Simulation summary

| Compound | Symmetry | System | Functional | Remark | Result |
|---|---|---|---|---|---|
| reaction Co(acac)3(g) + 1/2 H2(g) + 2 SiH4(g) → CoSi2(s) + 2 CH2CO(g) + 5 C2H4(g) + CO(g) + 3 H2O(g) | - | acac: acetylacetonate | optB88-vdW//rev-vdW-DF2 | this method missed its lab check, putting depositions too far uphill | electronic reaction energy ΔEr 4.99 eV; Gibbs free energy change at 200 °C for gaseous reactants and products each at 1 bar -1.03 eV; Gibbs free energy change at 300 °C for gaseous reactants and products each at 1 bar -2.27 eV; Gibbs free energy change at 400 °C for gaseous reactants and products each at 1 bar -3.49 eV |
| Ru adatom on Cu(110) | - | - | RPBE | the same calculation in r2SCAN+rVV10 missed its lab check on metal adatoms; the adatom is metastable, as it's lower once it enters or rearranges the surface | adatom adsorption energy E_ads (gas-phase atom as zero, negative if bound) -3.686 eV |
| O2 on the hydroxylated (001) facet of anatase-phase TiO2 carrying 4.7 terminal OH groups per nm² | - | molecularly adsorbed at 0.78 per nm² | RPBE-D3//r2SCAN+rVV10 | not checked against measurements; the real surface's reconstruction is left out | adsorption energy, negative when adsorption is favourable -0.11 eV |
| amorphous InGaZnO4 | - | In atom (bonded to 6 O; 3.65 Å from the defect) at an O vacancy (charge 0; the missing O was bonded to 2 Ga and 1 Zn; nearest metals Ga at 1.3 Å, Zn at 1.9 Å, Ga at 2.5 Å, Ga at 3.1 Å and Zn at 3.4 Å) | DFT (r2SCAN) | such values missed their lab check, which had only other elements; a learned potential made the glass | quadrupole coupling constant C_Q of ¹¹⁵In 238 MHz; asymmetry parameter of the nuclear quadrupole interaction 0.61 |
| sapphire (Al2O3) | - | N on the O site paired with N on the O site (N_O–N_O), charge +1, spin 1/2, about C1 symmetry, nucleus: Al with 5 O at 1.85 to 1.97 Å and 1 N at 2.04 Å, 2.04 Å from the atom with the most spin | r2SCAN on HSE06 geometries | the isotropic part lacks core polarization | a_iso(²⁷Al) -10.5 MHz; ²⁷Al anisotropic hyperfine constant b (A∥ = a + 2b) 1.49 MHz |
| In2O3 (amorphous) | - | O atom (bonded to 4 In; 3.91 Å from the defect) at interstitial H (charge -1; as H on metal; nearest metals In at 1.9 Å, In at 1.9 Å, In at 2.7 Å, In at 2.7 Å and In at 3.4 Å) | DFT (r2SCAN) | not checked against measurements; a learned potential made the glass; usually not the lowest form at this charge; includes a lasting rearrangement of the glass; without the cell's charged background, about 0.2 eV higher per unit of positive charge; with the core hole its sign may differ | initial-state O 1s core-level binding energy shift relative to the O average in the defect-free film 0.38 eV; O 1s binding energy shift in the initial-state approximation, relative to the same atom without the defect -0.10 eV |
| slab model of the tetragonal ZrO2 (001) surface (P42/nmc, free-standing, 6 cation layers) | - | clean slab, indexed to a 3.6 × 3.6 × 5.2 Å bulk cell | r2SCAN+rVV10 | not checked against measurements; the k-mesh can miss a band edge | mean electron affinity χ of the two faces, referenced to the bulk conduction band minimum 3.54 eV |
| the gas-phase ion-pair formation e⁻ + MoBr(CO) → MoBr⁻ + CO⁺ + e⁻ | - | - | ωB97M-V//ωB97X-D3(BJ) | not checked against measurements | thermodynamic threshold energy at 0 K 14.28 eV |
| amorphous SiO2 with 4.1 OH per 100 Å² of surface | - | (ethylcyclopentadienyl)(pyrrolyl)ruthenium adsorbed on a full inhibitor layer of bis(dimethylamino)dimethylsilane (bound by SiMe2(NMe2)2 + H* → SiC4H12N* + C2H7N; 2.1 per nm²), less one molecule per cell,, in-plane cell area 1.45 nm² | transition-state theory on r2SCAN+rVV10 | not checked against measurements; one patch of a glass that a learned potential made; the reference layer relaxed to a lower form; the slab has a lower form; with estimated vibrations | Arrhenius Ea for molecular desorption at 250 °C 0.91 eV; log₁₀ of the Arrhenius prefactor for desorption of the intact molecule, in s⁻¹, at 250 °C 18.0; log10(k_des/s⁻¹) for molecular desorption at 150 °C 7.1; log10(k_des/s⁻¹) for molecular desorption at 250 °C 9.2; log10(k_des/s⁻¹) for molecular desorption at 350 °C 10.6 |
| Mg-substituted m-phase Hf0.5Zr0.5O2 (P21/c) with a Mg cation fraction of 3.12% and a compensating O-vacancy fraction of 1.56% | - | film constrained in plane to the (001) net of the polar phase, biaxially strained by -1%, own lowest-energy orientation, alloy modeled by one Zr16Hf15MgO63 SQS | r2SCAN+rVV10 | not checked against measurements | mean strain-clamped static permittivity, electronic plus ionic 17.7; static permittivity normal to the film at fixed strain, with its long axis along the film's normal and its twofold axis in the film's plane 15.2; ⟨ε∞⟩ 4.69; lowest eigenvalue of the clamped static dielectric tensor 14.8; middle eigenvalue of the static dielectric tensor at fixed strain 18.8; maximum principal value of the clamped static dielectric tensor (constant strain) 19.5 |
| gas-phase reaction GeH3 → GeH2 + H | - | - | ωB97M-V//PBE0-D3(BJ) | - | ΔH_diss(298 K) of the bond 237.7 kJ mol⁻¹; reaction Gibbs free energy at 298 K and 1 bar 206 kJ mol⁻¹; reaction Gibbs free energy at 500 K and 1 bar 184 kJ mol⁻¹; reaction Gibbs free energy at 700 K and 1 bar 162 kJ mol⁻¹ |
| a-InGaZnO (In:Ga:Zn = 2:2:1) | - | Zn atom (bonded to 5 O at 1.99 to 2.43 Å), quenched, defect-free, sample ID 6 | LAK on r2SCAN geometries | such values missed their lab check; a learned potential made the glass | ⁶⁷Zn NMR quadrupolar coupling parameter C_Q -22.3 MHz |
| reaction Ti(N(CH3)2)2Cl* → Ti(N(CH3)2)2* + Cl* on Al-terminated Al3Ti(110) | - | - | RPBE//rev-vdW-DF2 | this method puts whole depositions too far uphill | surface reaction energy ΔE, each adsorbate in its own cell 0.25 eV |
| lanthanum-doped wurtzite GaN (33.3% of cation sites) | - | (0001) film, +3% biaxial strain, one Ga32La16N48 SQS | DFT (PBEsol) | not checked against measurements | longitudinal sound velocity v33^D 5.71 km/s |
| the gas-phase dissociative electron attachment e⁻ + TiF3(NH3) → TiF3⁻ + NH3 | - | - | ωB97M-V//ωB97X-D3(BJ) | not checked against measurements | thermodynamic threshold energy at 0 K -0.04 eV |
| polar orthorhombic (Pca21) ZrO2 with Ga on 3.12% of the cation sites and Ta on 3.12% of the cation sites | - | stress-free, one quasi-random Zr30GaTaO64 cell, uniform polarization reversal with oxygen crossing the cation planes, through Pbcm | r2SCAN+rVV10 | this method missed its lab check; real films switch at far lower fields | intrinsic coercive field from max. dE/dP along the path, forward switching 12.5 MV/cm; intrinsic switching field from the maximum slope of the energy path, backward 12.4 MV/cm |
| a free-standing (110) film of 4 cation layers cut from monoclinic (P21/c) HfO2 | - | bare | HSE06 on r2SCAN+rVV10 geometries | this method missed its lab check; the k-mesh can miss a band edge | ionization energy (IE) from the bulk VBM to the mean vacuum level of the two faces 6.92 eV |
| solute S at a Σ = 3 (110) twist boundary in BCC Mo | - | 1 solute atom per 0.84 nm² | DFT (r2SCAN) | not checked against measurements | segregation energy to the free surface, referenced to a substitutional solute in bulk Mo, without solute migration to another surface site after cleavage (negative favours segregation) -3.23 eV |
| gaseous WH2 | - | name: tungsten dihydride | CCSD(T)//ωB97X-D3(BJ) | not checked against measurements | vertical ionization potential 8.28 eV; adiabatic ionization potential with rearrangement of the cation 8.20 eV; EA (vertical) 0.75 eV; electron affinity (adiabatic) 0.80 eV; first VDE of the corresponding monoanion 1.77 eV |
| amorphous phase of Zr2Al2O7 | - | reaction Zr-O + HF → Zr-F + H-O of one molecule with one Zr-O bond, at one 2.28 Å bond picked as typical, with the attacked Zr bonded to 8 O, and the leaving O to 2 Al and 2 Zr at angles of 99°, 102° and 135° to the bond, in the product | r2SCAN+rVV10 | a learned potential made the glass; other bonds change too; the molecule falls apart with no barrier; the attacked bond doesn't fully break | interatomic distance from the attacked Zr center to the leaving-group O 2.61 angstrom; Zr–F_mol distance at the attacked Zr 2.04 angstrom; distance between the F of the molecule and the transferred H 3.11 angstrom; separation between the departing oxygen and the hydrogen being transferred 1.01 angstrom |
| gaseous InH3(OMe2) | - | - | PBE0-D3(BJ) | - | electric dipole moment 3.69 D; HOMO energy, E_HOMO -7.43 eV; computed HOMO-LUMO energy gap 6.93 eV; ZPVE 261.0 kJ mol⁻¹; entropy at 298 K and standard pressure 371 J/(mol K); wavenumber of the strongest IR-active mode in the harmonic approximation 1780 cm^-1 |
| gaseous SiMe2(NMe2)2 | - | name: bis(dimethylamino)dimethylsilane | binary-encounter-Bethe (BEB) theory on Hartree-Fock orbitals with an ωB97M-V threshold | not checked against measurements | 50 eV total electron ionisation (EI) cross-section 22.8 Å²; 70 eV total electron ionisation (EI) cross-section 24.3 Å²; 100 eV total electron ionisation (EI) cross-section 23.6 Å²; 200 eV total electron ionisation (EI) cross-section 18.7 Å²; 500 eV total electron ionisation (EI) cross-section 10.9 Å²; 1000 eV total electron ionisation (EI) cross-section 6.61 Å² |
| 4H-SiC | - | Si vacancy defect paired with a H interstitial (Vac_Si–H_i), 4H polytype, charge -1, spin 1, on the hexagonal site of Si, about C3v symmetry, nucleus: Si with 4 C at 1.83 to 1.91 Å, 1.83 Å from the atom with the most spin, mean of 6 alike | r2SCAN on HSE06 geometries | - | site spin magnetisation (Voronoi-cell integration) 0.006 electrons |
| β-Si3N4(0001) surface with OH and NH densities of 6.0 and 6.0 nm⁻², respectively | - | reaction O-H* + Hf(MeCp)2Me2 → O-Hf(MeCp)Me2* + MeCpH (Hf(MeCp)2Me2 = dimethylbis(methylcyclopentadienyl)hafnium), in-plane cell area 1.50 nm² | r2SCAN+rVV10 | the slab has a lower form | H–C separation at the saddle point for the bond that forms 1.13 angstrom; Hf–O separation at the saddle point for the bond that forms 2.71 angstrom; O–H separation at the saddle point for the bond that breaks 1.77 angstrom; lower bound on the imaginary frequency of the transition state 54 cm^-1 |
| second intermediate in the aqueous cleavage of the Si-O bond of Si(OSiH3)(OH)2-OSiH3 (a cluster model of SiO2) by water (helped by NH4⁺) | - | 3 further explicit waters, etchant at 1 mol/L, associative path; at this point: adduct | B3LYP-D4/C-PCM | - | Si–O(leaving group) distance 1.816 angstrom |
| single Ir adatom at an Si-substituted B-type step of Ir(111), with every second edge atom replaced by Si | - | - | transition-state theory on RPBE with r2SCAN+rVV10's prefactor | the same calculation in r2SCAN+rVV10 missed its lab check on barriers; the adatom is metastable, as it's lower once it enters or rearranges the surface; the added element's arrangement is assumed; the prefactor is assumed, and may be tenfold off | Γex per path for step descent at 25 °C 190000 s⁻¹; Γex per path for step descent at 100 °C 5.2e+06 s⁻¹; Γex per path for step descent at 250 °C 2.3e+08 s⁻¹; Γex per path for step descent at 400 °C 1.9e+09 s⁻¹ |
| process SiF2(NH2)2(g) + e⁻ → SiF(NH2)2(g) + F⁺(g) + 2e⁻ | - | - | r2SCAN-D4//ωB97X-D3(BJ) | not checked against measurements | thermodynamic threshold energy at 0 K 24.41 eV |
| gas-phase reaction BH2Br → BBr + H2 | - | - | CCSD(T)//PBE0-D3(BJ) | the same calculation in ωB97M-V missed its lab check on main-group barriers | transition-state enthalpy relative to reactants at 298 K, one step 371.7 kJ mol⁻¹ |
| Ga dangling bond (backed by three N) with added Cl near the interface of SiO2 on the polar faces of GaN | - | 0.7 Å deep in GaN, interface 1, Ga-face (0001) GaN/SiO2 | hybrid DFT (HSE06) | one site in one model; the passivant also bonds to other atoms | net spin polarization N↑ − N↓ in charge state 0 0.00 μ_B; distance from the Cl atom to its nearest bonded neighbor, Ga, in the 0 charge state 2.336 angstrom; partial charge of the chlorine atom from intrinsic atomic orbitals, charge state 0 -0.10 e |
| Ni2Al3 | #164 | (11-21) facet, outer planes as cut: Al/Ni/Al/Ni at depths of 0.0/0.4/0.7/0.9 Å, axes: 4.0 × 4.0 × 4.9 Å | rev-vdW-DF2 | not checked against measurements | vacuum work function 4.64 eV |
| Si | - | substitutional Se dopant paired with a Si vacancy (Se_Si–Vac_Si), charge 0, spin 1, about C3v symmetry, nucleus: Si with 4 Si at 2.35 to 2.37 Å, 2.37 Å from the atom with the most spin, mean of 6 alike | PBEsol on HSE06 geometries | the ground state is unsure; the isotropic part lacks core polarization | ²⁹Si Fermi contact term -8.81 MHz; ²⁹Si anisotropic hyperfine parameter b (with A∥ = a + 2b) -2.28 MHz |
| cleavage of one H atom from adsorbed CH3CH2CH2C to form CH3CH2CHC* and H* on the Sc/Si termination of ScSi(010) (axes chosen so that c < a < b) | - | - | harmonic transition-state theory on rev-vdW-DF2 | this method missed its lab check on barriers; the program warned about an electronic state | log10(k1/s⁻¹), forward step, T = 200 °C 6.8; log10(k1/s⁻¹), forward step, T = 300 °C 8.0; log10(k1/s⁻¹), forward step, T = 400 °C 8.8; log10(k_rev/s⁻¹) at 300 °C, per site at unit coverages 5.9 |